{"compound": "IrRh2Co4", "space_group": "C2/m, no. 12", "system": "(100)-oriented surface, 4.2 Å film", "method": "DFT (PBEsol)", "DOS near E_F (about ±0.2 eV) [states/eV per atom]": 1.356, "spin polarization P close to the Fermi level [%]": -30.33, "largest on-site spin moment [μ_B]": 1.885}
{"compound": "RuCo2Ni", "space_group": "P4/mmm, no. 123", "method": "PBEsol+DMFT", "max. long-lived d moment (PM state) [μ_B]": 0.859, "instantaneous d-shell moment (maximum over sites) [μ_B]": 1.661}
{"compound": "Mg3Y2Cu", "space_group": "R-3m, no. 166", "system": "neutral Cu monovacancy (VCu), 24-atom cell", "method": "LDA+SOC", "DOS near E_F (about ±0.4 eV) [states/eV per atom]": 1.028}
{"compound": "CuZn2WO6", "space_group": "P1, no. 1", "method": "AM05", "calculated energy separation between the highest filled and lowest empty states [eV]": 0.184}
{"compound": "Na2MnTiS4", "space_group": "P2/m, no. 10", "system": "substitutional Ag impurity at the Mn site (AgMn), 1 in 4", "method": "DFT-LDA", "remark": "doubtful: it includes the strain energy of another functional's geometry", "ΔE_sub [eV]": 1.6}
{"compound": "RbAlO2", "space_group": "I-42d", "system": "(110) surface, 4.0 Å film", "method": "HSE06 hybrid DFT", "electron affinity (EA) [eV]": 1.5}
{"compound": "Sc5GaN6", "space_group": "C2/m", "method": "HSEsol", "calculated energy band gap [eV]": 1.4}
{"compound": "TiCr3C2N2", "space_group": "C2/m, no. 12", "method": "HSEsol", "V/N [Å3/atom]": 8}
{"compound": "rock-salt AgCl", "space_group": "Fm-3m, no. 225", "system": "(001)-oriented surface, 8.2 Å film", "method": "r2SCAN meta-GGA", "electron affinity (EA) [eV]": 4.1, "measured": "AgCl (Fm-3m): electron affinity 3 eV"}
{"compound": "TaSn3S8", "space_group": "P-3m1, no. 164", "system": "neutral Sn monovacancy (VSn) (site 2 of 2), 36-atom cell", "method": "SG4", "DOS near E_F (about ±0.4 eV) [states/eV per atom]": 0.507}
{"compound": "Ag3Cu", "space_group": "P4/nmm", "system": "(100) surface, 8.5 Å film", "method": "r2SCAN meta-GGA", "E_surf [J m-2]": 1.2}
{"compound": "Ag5SnSe6", "space_group": "C2/m, no. 12", "system": "neutral Ag monovacancy (VAg) (site 1 of 3), 36-atom cell, from the pure elements", "method": "PET-OMAD-S (machine-learned potential)", "formation energy E_f [eV]": 0.4}